First-principles data

crystal & space group & case & functional & remark & result & lab value \\
\hline
Ca$_{2}$SbCl & P3m1 & (11-20) face, thickness t = 9.2 Å & DFT-PBE & - & computed band gap 1.31 eV & - \\
MgSnSb$_{2}$ & R3m & Cu substitutional on Mg, 25% Cu doping & DFT-r2SCAN & - & lattice constant a 4.546 Å; lattice constant c 22.37 Å; mean distance from the doped site to its 4 nearest neighbours 2.551 Å; change in volume per atom -4.156 % & - \\
Ca2P & R-3m & (10-11) surface, 3.5 Å film & DFT-r2SCAN & doubtful: it includes the strain energy of another functional's geometry & surface energy 0.61 J/m2 & - \\
ordered Sn$_{2.25}$Si$_{0.75}$O$_{4}$ & C222 & neutral H interstitial, 28 atoms/cell & DFT-PBEsol & doubtful & net spin moment of the cell 0.498 μB; largest spin moment on one atom 0.114 μB & - \\
CsCl-type PdAl & - & (1 1 0) face, thickness t = 8.7 Å & DFT-PBEsol & - & work function 4.87 eV & - \\
ZnO & - & (100) thin film, thickness ≈ 11 Å, Cd substituted for the outermost Zn & HSEsol & - & computed smallest direct gap 2.119 eV & - \\
AgCuAu$_{2}$Sn$_{2}$ & Immm & - & PET-MAD-S 1.6 (machine-learned potential) & without LO-TO splitting & highest zone-center phonon frequency 146 cm-1 & - \\
SnPtS$_{4}$ & C2/m & nanosheet, 2-layer slab & PET-MAD-S 1.6+D3(BJ) (machine-learned potential) & - & cleavage energy 0.36 J/m2 & - \\
Ge5Si3 & P3m1 & As substituting for Ge (site 4 of 5), 1 in 45 & DFT-PBEsol & doubtful: it includes the strain energy of another functional's geometry & substitution energy 0.38 eV & - \\
alpha-LiAlO2 & R-3m & Cd substituting for Al, under +1% of biaxial strain in the (0001) plane ({111} on the underlying cubic axes), 14.3% Cd & DFT-PBEsol & - & net spin moment of the cell 1 μB; largest spin moment on one atom 0.130 μB & - \\
LiInAg$_{6}$O$_{4}$ & R-3m & - & DFT-PBE & - & density 6.184 g/cm³; mean distance to the nearest neighbour 2.051 Å; lattice constant a 6.814 Å; lattice constant c 16.69 Å; mean distance from Li to its 2 nearest neighbours 1.897 Å; mean distance from In to its 2 nearest neighbours 2.228 Å & - \\
FeCoSi$_{2}$ & P2$_{1}$ & (1 0 0) face, thickness t = 4.4 Å & DFT-PBEsol & - & work function 4.62 eV & - \\
Mg$_{2}$CdZn$_{3}$O$_{6}$ & Cm & Y substitutional on Mg (site 2 of 2), substituted fraction x = 1/6 & DFT-r2SCAN & - & lattice constant a 12.13 Å; lattice constant b 3.351 Å; lattice constant c 7.845 Å; mean distance from the doped site to its 4 nearest neighbours 2.138 Å; change in volume per atom 3.203 % & - \\
ZrSiC$_{2}$ & P6$_{3}$mc & (11-20) face, thickness t = 8.3 Å & SevenNet-l3i5 (machine-learned potential) & - & surface energy 0.74 J/m2 & - \\
Ni2HfTiO6 & R3 & Cr substituting for Ni (site 2 of 2), 1 in 8 & DFT-PBE & - & computed widest gap near the Fermi level 1.066 eV; computed gap between filled and empty levels 0.000 eV & - \\
KLaTi$_{2}$O$_{6}$ & I-42m & - & DFT-PBE & - & lowest optical phonon at the zone centre (negative if imaginary) -120.4 cm⁻¹ & - \\
NbWS$_{4}$ & - & nanosheet & DFT-PBEsol & - & work function 6.00 eV & - \\
rutile SnO$_{2}$ & P4$_{2}$/mnm & (0 0 1) face, thickness t = 9.6 Å & SCAN & - & electron affinity 5.88 eV & SnO2 (P42/mnm): electron affinity 4.5 eV \\
Ag$_{4}$AlIn$_{3}$Te$_{8}$ & C2 & - & DFT-PBE & - & energy of mixing from AgInTe2 and AgAlTe2 in the I-42d structure 2.576 meV/atom & - \\
CoAsP & P2$_{1}$ & (1 0 0) face, thickness t = 5.2 Å & DFT-PBE & - & mean distance to the nearest neighbour 2.211 Å; distance between the film's outermost nuclei 3.457 Å; shortest distance between two atoms 2.178 Å & - \\
omega-phase Ti & - & (0001) face, thickness t = 13.2 Å & MEAM (force field) & - & surface energy 2.18 J/m2 & Ti (phase not stated): mean surface energy 1.7 J/m² (high temperature, printed temperature unit doubtful) \\
HfSiC$_{2}$ & R3m & (11-20) face, thickness t = 8.2 Å & DFT-PBE & doubtful: it includes the strain energy of another functional's geometry & surface energy 1.38 J/m2 & - \\
tetrataenite (NiFe) & - & (1 0 1) face, thickness t = 8.2 Å & DFT (LDA) & doubtful: it includes the strain energy of another functional's geometry & surface energy 2.95 J/m2 & - \\
ordered Mg$_{0.75}$Cd$_{0.25}$O & P-43m & - & MACE-MPA-0+D3(BJ) (machine-learned potential) & - & formation energy -2.38 eV/atom & - \\
ordered Mg$_{0.375}$Zn$_{0.625}$S & Pm & - & DFT-r2SCAN & - & computed band gap 3.15 eV & - \\
AlSb & F-43m & Pb substitutional on Al, 25% Pb doping & DFT-PBEsol & - & lattice constant a 6.335 Å; mean distance from the doped site to its 4 nearest neighbours 2.938 Å; change in volume per atom 8.313 % & - \\
NbWS$_{2}$Se$_{2}$ & P3m1 & neutral Nb-on-W antisite, 24-site supercell, all Δμ = 0 relative to the elemental phases & DFT (LDA) & doubtful: it includes the strain energy of another functional's geometry & formation energy -1.03 eV & - \\
chalcopyrite CuTlSe$_{2}$ & - & (1 1 0) face, thickness t = 8.3 Å & SCAN & - & ionization energy 5.06 eV & - \\
MgC$_{2}$ & I4/mmm & (0 0 1) face, thickness t = 5.6 Å & DFT-PBE & - & ionization energy 6.82 eV & - \\
Nb3MoCN2 & I4mm & (100) surface, 6.5 Å film & DFT-PBEsol & - & work function 3.68 eV & - \\
W$_{2}$Ag & Fmmm & (0 1 0) face, thickness t = 4.4 Å & DFT-PBE & - & work function 4.44 eV & - \\
Mg$_{2}$CdHg$_{2}$S$_{5}$ & I-4m2 & - & DFT (LDA) & - & computed band gap 0.84 eV & - \\